Calculations on a Zn atom (bonded to 4 O; 3.07 Å from the defect) at an O vacancy holding one H (charge -1; as H on metal; the missing O was bonded to 2 In, 1 Ga and 1 Zn; nearest metals Zn at 1.6 Å, Ga at 2.2 Å, In at 2.4 Å, Ga at 3.1 Å and In at 3.3 Å) in InGaZnO4 in the amorphous state with LAK on r²SCAN geometries (remark: such values missed their lab check; a learned potential made the glass; metals trap two of the electrons, and in HSE06 such forms are almost never as stable as charge +1; the sign means little, as η is near 1) yield a ⁶⁷Zn C_Q of -20.2 MHz.
Calculations on a Zn atom (bonded to 4 O; 2.97 Å from the defect) at interstitial H (charge -1; as H on metal; nearest metals Ga at 1.6 Å, Zn at 2.6 Å, Zn at 2.9 Å, Zn at 3.0 Å and Zn at 3.0 Å) in amorphous 1:1:4 indium-gallium-zinc oxide with HSE06 on r²SCAN geometries (remark: such values missed their lab check; a learned potential made the glass; usually not the lowest form at this charge) yield a ⁶⁷Zn C_Q of -23.5 MHz.
Calculations on a Zn atom (bonded to 3 O and 1 H; to 4 O without the defect; 1.72 Å from the defect) at an O vacancy holding one H (charge +1; as H on metal; the missing O was bonded to 1 In, 1 Ga and 2 Zn; nearest metals Zn at 1.9 Å, Zn at 1.9 Å, In at 2.3 Å, Ga at 2.9 Å and Ga at 3.6 Å) in amorphous In-Ga-Zn oxide (In:Ga:Zn = 1:1:2) with HSE06 on r²SCAN geometries (remark: such values missed their lab check; a learned potential made the glass) yield a ⁶⁷Zn C_Q of -9.5 MHz.
Calculations on a Zn atom (bonded to 4 O; 4.00 Å from the defect) at an O vacancy holding one H (charge -1; as H on metal; the missing O was bonded to 4 In; nearest metals In at 1.9 Å, In at 2.1 Å, In at 2.3 Å, In at 2.6 Å and Zn at 3.1 Å) in amorphous In-Zn-O with In:Zn = 1:1 with LAK on r²SCAN geometries (remark: such values missed their lab check; a learned potential made the glass; it may ionize in a larger cell; metals trap two of the electrons, and in HSE06 such forms are almost never as stable as charge +1) yield a ⁶⁷Zn C_Q of 25.5 MHz.
With LAK on r²SCAN geometries, we obtain for a Zn atom (bonded to 4 O at 1.97 to 2.11 Å) in amorphous 1:3:6 indium-gallium-zinc oxide (no defects, quench #4) (remark: such values missed their lab check; a learned potential made the glass) a ⁶⁷Zn C_Q of 44.1 MHz.
Calculations on a Zn atom (bonded to 4 O; to 3 O without the defect; 2.67 Å from the defect) at interstitial H (charge +1; as a hydroxyl; nearest metals Zn at 2.3 Å, Zn at 2.3 Å, Zn at 2.7 Å, Zn at 2.7 Å and Ga at 2.8 Å) in amorphous 2:1:3 indium-gallium-zinc oxide with HSE06 on r²SCAN geometries (remark: such values missed their lab check; a learned potential made the glass) yield a ⁶⁷Zn C_Q of 36.1 MHz.
With HSE06 on r²SCAN geometries, we obtain for a Zn atom (bonded to 5 O; 3.42 Å from the defect) at interstitial H (charge -1; as H on metal; nearest metals Zn at 1.6 Å, In at 2.1 Å, Zn at 2.6 Å, Zn at 3.2 Å and Zn at 3.2 Å) in amorphous In-Zn oxide (In:Zn = 1:5) (remark: such values missed their lab check; a learned potential made the glass; usually not the lowest form at this charge) a ⁶⁷Zn C_Q of -21.1 MHz.
Calculations on a Zn atom (bonded to 4 O; 3.39 Å from the defect) at interstitial H (charge -1; as a hydroxyl; nearest metals Zn at 2.5 Å, Zn at 2.5 Å, Zn at 2.6 Å, Zn at 2.6 Å and Zn at 3.1 Å) in amorphous Ga-Zn-O with Ga:Zn = 1:5 with r2SCAN (remark: such values missed their lab check; a learned potential made the glass; metals trap two of the electrons, and in HSE06 such forms are almost never as stable as charge +1; includes a lasting rearrangement of the glass) yield a ⁶⁷Zn C_Q of 19.6 MHz and an asymmetry parameter of the nuclear quadrupole interaction of 0.75.